First-principles data

| Compound | Space group | Functional | Result |
|---|---|---|---|
| rubidium calcium neptunium telluride Rb₂CaNpTe₄ | P2/m | r2SCAN+rVV10 shifted to the HSE06 gap | refractive index at 589 nm (at 50° from c) 2.44; refractive index at 589 nm (along b) 2.76; refractive index at 589 nm (at 33° from a) 2.98 |
| Br$_{2}$Cl$_{2}$Li$_{2}$V | Cmmm | r2SCAN+U shifted to the HSE06 gap | refractive index at 589 nm (along a) 1.84; refractive index at 589 nm (along b) 1.82; refractive index at 589 nm (along c) 1.86 |